Calculated properties

compound & symmetry & theory & remark & result & measured \\
\hline
trigonal Ta3N2 & P-31m, no. 162 & r²SCAN & - & energy of formation -1.11 eV per atom & - \\
hexagonal WReC & P63mc, no. 186 & r²SCAN & - & net moment 0.00 μB per atom & - \\
triclinic Cu2Mo2Te5 & P1, no. 1 & r²SCAN+rVV10 & - & net moment 0.00 μB per atom & - \\
tetragonal MgFe3Cu2Al4 & P4/mmm, no. 123 & r²SCAN+rVV10 & - & bulk modulus 110 GPa & - \\
monoclinic AlBO3 & C2/c, no. 15 & HSE06 & - & theoretical band gap 8.33 eV & - \\
orthorhombic HfFeSi3 & Immm, no. 71 & r²SCAN & - & volume 14.3 Å³ per atom & - \\
tetragonal NaGaSe2 & I4/mcm, no. 140 & r²SCAN+rVV10 & - & theoretical least direct gap 2.18 eV & - \\
triclinic BiCrBPTe6 & P-1, no. 2 & r²SCAN+rVV10 & the magnetic order is undecided & largest atomic moment 3.09 μB & - \\
tetragonal Cu3AsS4 & I-42m, no. 121 & r²SCAN+rVV10 & - & energy of formation -0.29 eV per atom & Cu3AsS4 (phase not stated): formation enthalpy = -172.2 kJ/mol (298 K, EMF) \\
tetragonal Ti2TaN2 & P4/nmm, no. 129 & r²SCAN & - & density 8.89 g/cm³; energy above competing phases 35 meV/atom; cohesive energy 6.91 eV/atom; states at Fermi level 0.42 per eV per atom & - \\
monoclinic NiPd2F6 & P21/c, no. 14 & r²SCAN+U & - & largest atomic moment 1.74 μB; magnetisation 0.00 T; lead of parallel spins over the best other order -47 meV per magnetic atom & - \\
ZnAl2Si2 & P3 & r²SCAN & - & net moment 0.00 μB per atom & - \\